DFT results

compound, space group, case, theory, result
rhombohedral PdMnF6, "R-3, No. 148", -, r2SCAN+U, cell volume per atom 12.4 Å³/atom
WFeRhIr, I-4m2, -, r2SCAN with spin–orbit coupling, μ_orb of W (spins ∥ c) 0.023 μB; μ_orb of Rh (spins ∥ c) -0.005 μB; μ_orb of Ir (spins ∥ c) 0.004 μB; orbital contribution to the W magnetic moment with spins oriented along the a axis -0.002 μB
Sc3Co2Ag, P4/mmm, -, r2SCAN with spin–orbit coupling, magneto-crystalline anisotropy energy density K_MCA -0.030 MJ/m³; MCA energy -0.0097 meV per magnetic atom
monoclinic V2TiAg2S6, "C2/m, No. 12", -, r2SCAN with spin–orbit coupling, magneto-crystalline anisotropy energy density K_MCA 0.024 MJ/m³; MCA energy 0.017 meV per magnetic atom
tetragonal Pt2IrNi9, "P4/mmm, No. 123", 193Ir Mössbauer parameters, r²SCAN, Ir Mössbauer ΔE_Q -0.17 mm/s; principal EFG component V_zz at the Ir site -1.10 ×10²¹ V/m²; EFG asymmetry (Ir) 0.00
monoclinic AuCs4I2Br, "P2/m, No. 10", -, r2SCAN+rVV10, principal EFG component V_zz at the Au site -1.26 ×10²¹ V/m²; EFG asymmetry (Au) 0.05; absolute value of eQV_zz/h at the gold nucleus 16.7 MHz; highest ν_NQR(Au) 8.35 MHz
orthorhombic ZnCu2GeTe2S2, "Fmm2, No. 42", -, r²SCAN, rms displacement of S along the a axis at 298 K 0.099 angstrom; b-axis RMS displacement of S at 298 K 0.097 angstrom; u_rms of S along c at 298 K 0.097 angstrom
beta-lead(II) oxide, "Pbcm, No. 57", "Pm-on-Pb substitution, under the most favorable growth conditions for the defect", r2SCAN+rVV10 with HSE06 band edges, "E_f(q = +1, E_F = E_VBM) -0.54 eV"